At the r2SCAN level, Rh<sub>2</sub>B (space group Fdd2, orthorhombic) shows an interband contribution to ε<sub>2</sub> at 3 eV of 13 and an interband contribution to ε<sub>2</sub> at 5 eV of 9.6.
According to r2SCAN, Pt<sub>7</sub>Ag<sub>4</sub> (space group C2/m, monoclinic) has an interband contribution to ε<sub>2</sub> at 0.5 eV of 170, an interband contribution to ε<sub>2</sub> at 0.75 eV of 86, an interband contribution to ε<sub>2</sub> at 1 eV of 58, an interband contribution to ε<sub>2</sub> at 1.25 eV of 40, an interband contribution to ε<sub>2</sub> at 1.5 eV of 30 and an interband contribution to ε<sub>2</sub> at 2 eV of 18.
According to r²SCAN+rVV10, CaAlC (space group R-3m, rhombohedral) has an interband contribution to ε<sub>2</sub> at 3 eV of 4.7 and an interband contribution to ε<sub>2</sub> at 5 eV of 6.1.
According to r2SCAN, Y<sub>4</sub>MgSe<sub>5</sub> (space group I4/m, tetragonal) has an interband contribution to ε<sub>2</sub> at 3 eV of 1.1 and an interband contribution to ε<sub>2</sub> at 5 eV of 6.2.
According to r²SCAN+rVV10, Ag<sub>3</sub>HfS<sub>4</sub> (space group P-43m, cubic) has an interband contribution to ε<sub>2</sub> at 0.5 eV of 3.7, an interband contribution to ε<sub>2</sub> at 0.75 eV of 0.07, an interband contribution to ε<sub>2</sub> at 1 eV of 0.01, an interband contribution to ε<sub>2</sub> at 1.25 eV of 1.0, an interband contribution to ε<sub>2</sub> at 1.5 eV of 2.7 and an interband contribution to ε<sub>2</sub> at 2 eV of 0.27.
At the r2SCAN level, Sc<sub>2</sub>Ta<sub>3</sub>C<sub>4</sub> (space group C2/m, monoclinic) shows an interband contribution to ε<sub>2</sub> at 0.5 eV of 34, an interband contribution to ε<sub>2</sub> at 0.75 eV of 26, an interband contribution to ε<sub>2</sub> at 1 eV of 29, an interband contribution to ε<sub>2</sub> at 1.25 eV of 26, an interband contribution to ε<sub>2</sub> at 1.5 eV of 20 and an interband contribution to ε<sub>2</sub> at 2 eV of 14.
At the r2SCAN level, ScHf<sub>4</sub>Zr<sub>3</sub>N<sub>8</sub> (space group R-3m, rhombohedral) shows an interband contribution to ε<sub>2</sub> at 0.5 eV of 90, an interband contribution to ε<sub>2</sub> at 0.75 eV of 22, an interband contribution to ε<sub>2</sub> at 1 eV of 8.2, an interband contribution to ε<sub>2</sub> at 1.25 eV of 3.9, an interband contribution to ε<sub>2</sub> at 1.5 eV of 2.2 and an interband contribution to ε<sub>2</sub> at 2 eV of 0.96.
At the r2SCAN level, Zr<sub>6</sub>PtSi<sub>2</sub> (space group P-62m, hexagonal) shows an interband contribution to ε<sub>2</sub> at 0.5 eV of 83, an interband contribution to ε<sub>2</sub> at 0.75 eV of 42, an interband contribution to ε<sub>2</sub> at 1 eV of 30, an interband contribution to ε<sub>2</sub> at 1.25 eV of 30, an interband contribution to ε<sub>2</sub> at 1.5 eV of 28 and an interband contribution to ε<sub>2</sub> at 2 eV of 21.
At the r2SCAN level, Dy<sub>5</sub>Tl<sub>3</sub> (space group P6<sub>3</sub>/mcm, hexagonal) shows an interband contribution to ε<sub>2</sub> at 0.5 eV of 44, an interband contribution to ε<sub>2</sub> at 0.75 eV of 32, an interband contribution to ε<sub>2</sub> at 1 eV of 23, an interband contribution to ε<sub>2</sub> at 1.25 eV of 21, an interband contribution to ε<sub>2</sub> at 1.5 eV of 23 and an interband contribution to ε<sub>2</sub> at 2 eV of 19.
At the r2SCAN level, YHfCu2Ga2 (space group P-6m2) shows an interband contribution to ε<sub>2</sub> at 3 eV of 9.4 and an interband contribution to ε<sub>2</sub> at 5 eV of 11.
At the r2SCAN level, TiCrB<sub>2</sub> (space group Amm2, orthorhombic) shows an interband contribution to ε<sub>2</sub> at 0.5 eV of 62, an interband contribution to ε<sub>2</sub> at 0.75 eV of 57, an interband contribution to ε<sub>2</sub> at 1 eV of 50, an interband contribution to ε<sub>2</sub> at 1.25 eV of 44, an interband contribution to ε<sub>2</sub> at 1.5 eV of 31 and an interband contribution to ε<sub>2</sub> at 2 eV of 19.
At the r2SCAN level, RhPtZnIn (space group F-43m, cubic) shows an interband contribution to ε<sub>2</sub> at 3 eV of 13 and an interband contribution to ε<sub>2</sub> at 5 eV of 6.8.
At the r2SCAN level, Mg<sub>3</sub>HfRh<sub>4</sub> (space group P4/mmm, tetragonal) shows an interband contribution to ε<sub>2</sub> at 3 eV of 10 and an interband contribution to ε<sub>2</sub> at 5 eV of 9.8.
At the r2SCAN level, ZrTaMo (space group Imma) shows an interband contribution to ε<sub>2</sub> at 3 eV of 19 and an interband contribution to ε<sub>2</sub> at 5 eV of 11.
According to r2SCAN, NiAs-type CuSn has an interband contribution to ε<sub>2</sub> at 0.5 eV of 43, an interband contribution to ε<sub>2</sub> at 0.75 eV of 47, an interband contribution to ε<sub>2</sub> at 1 eV of 39, an interband contribution to ε<sub>2</sub> at 1.25 eV of 33, an interband contribution to ε<sub>2</sub> at 1.5 eV of 33 and an interband contribution to ε<sub>2</sub> at 2 eV of 27.
According to r2SCAN, NiPtZn<sub>2</sub> (space group I4/mmm, tetragonal) has an interband contribution to ε<sub>2</sub> at 3 eV of 11 and an interband contribution to ε<sub>2</sub> at 5 eV of 6.7.
At the r2SCAN level, Y5CSe4 (space group I4/m) shows an interband contribution to ε<sub>2</sub> at 0.5 eV of 14, an interband contribution to ε<sub>2</sub> at 0.75 eV of 6.0, an interband contribution to ε<sub>2</sub> at 1 eV of 4.3, an interband contribution to ε<sub>2</sub> at 1.25 eV of 3.3, an interband contribution to ε<sub>2</sub> at 1.5 eV of 2.8 and an interband contribution to ε<sub>2</sub> at 2 eV of 2.2.
At the r²SCAN+rVV10 level, BaSn<sub>2</sub>As<sub>2</sub> (space group R-3m, rhombohedral) shows an interband contribution to ε<sub>2</sub> at 3 eV of 26 and an interband contribution to ε<sub>2</sub> at 5 eV of 5.7.
According to r2SCAN, ZrFe<sub>4</sub>Sn (space group F-43m, cubic) has an interband contribution to ε<sub>2</sub> at 3 eV of 16 and an interband contribution to ε<sub>2</sub> at 5 eV of 9.5.
At the r2SCAN level, Sr<sub>2</sub>AuSi (space group P2<sub>1</sub>/m, monoclinic) shows an interband contribution to ε<sub>2</sub> at 3 eV of 8.2 and an interband contribution to ε<sub>2</sub> at 5 eV of 4.6.
At the r2SCAN level, MgIrSn<sub>3</sub> (space group C2/m, monoclinic) shows an interband contribution to ε<sub>2</sub> at 3 eV of 20 and an interband contribution to ε<sub>2</sub> at 5 eV of 7.6.
At the r2SCAN level, Ba<sub>2</sub>Au<sub>17</sub> (space group R-3m, rhombohedral) shows an interband contribution to ε<sub>2</sub> at 3 eV of 8.9 and an interband contribution to ε<sub>2</sub> at 5 eV of 5.2.
At the r2SCAN level, HfPt4Zn2In (space group P4/mmm) shows an interband contribution to ε<sub>2</sub> at 3 eV of 14 and an interband contribution to ε<sub>2</sub> at 5 eV of 8.2.
At the r2SCAN level, Sc<sub>6</sub>ZnIn (space group P4/mmm, tetragonal) shows an interband contribution to ε<sub>2</sub> at 3 eV of 8.6 and an interband contribution to ε<sub>2</sub> at 5 eV of 5.9.
At the r2SCAN level, La<sub>2</sub>Pd<sub>5</sub>Zn (space group I4mm, tetragonal) shows an interband contribution to ε<sub>2</sub> at 0.5 eV of 39, an interband contribution to ε<sub>2</sub> at 0.75 eV of 37, an interband contribution to ε<sub>2</sub> at 1 eV of 34, an interband contribution to ε<sub>2</sub> at 1.25 eV of 33, an interband contribution to ε<sub>2</sub> at 1.5 eV of 24 and an interband contribution to ε<sub>2</sub> at 2 eV of 15.
According to r2SCAN, La<sub>4</sub>RhGe (space group C2/c, monoclinic) has an interband contribution to ε<sub>2</sub> at 0.5 eV of 69, an interband contribution to ε<sub>2</sub> at 0.75 eV of 52, an interband contribution to ε<sub>2</sub> at 1 eV of 38, an interband contribution to ε<sub>2</sub> at 1.25 eV of 28, an interband contribution to ε<sub>2</sub> at 1.5 eV of 25 and an interband contribution to ε<sub>2</sub> at 2 eV of 21.
According to r2SCAN, Ni6Ge2As (space group P-62m) has an interband contribution to ε<sub>2</sub> at 0.5 eV of 24, an interband contribution to ε<sub>2</sub> at 0.75 eV of 26, an interband contribution to ε<sub>2</sub> at 1 eV of 34, an interband contribution to ε<sub>2</sub> at 1.25 eV of 40, an interband contribution to ε<sub>2</sub> at 1.5 eV of 38 and an interband contribution to ε<sub>2</sub> at 2 eV of 22.
At the r2SCAN level, Sr<sub>2</sub>Zn<sub>4</sub>In<sub>3</sub>Sn (space group P-4m2, tetragonal) shows an interband contribution to ε<sub>2</sub> at 3 eV of 17 and an interband contribution to ε<sub>2</sub> at 5 eV of 4.4.
According to r2SCAN, MgIn<sub>2</sub> (space group Immm, orthorhombic) has an interband contribution to ε<sub>2</sub> at 0.5 eV of 80, an interband contribution to ε<sub>2</sub> at 0.75 eV of 50, an interband contribution to ε<sub>2</sub> at 1 eV of 42, an interband contribution to ε<sub>2</sub> at 1.25 eV of 50, an interband contribution to ε<sub>2</sub> at 1.5 eV of 37 and an interband contribution to ε<sub>2</sub> at 2 eV of 20.
According to r2SCAN, Mo (space group Pm-3n) has an interband contribution to ε<sub>2</sub> at 3 eV of 21 and an interband contribution to ε<sub>2</sub> at 5 eV of 18.
At the r2SCAN level, Mg<sub>3</sub>Cu<sub>5</sub> (space group P4/mmm, tetragonal) shows an interband contribution to ε<sub>2</sub> at 3 eV of 5.6 and an interband contribution to ε<sub>2</sub> at 5 eV of 3.9.
At the r2SCAN level, Ba2GeN2 (space group Cmce) shows an interband contribution to ε<sub>2</sub> at 3 eV of 4.9 and an interband contribution to ε<sub>2</sub> at 5 eV of 4.7.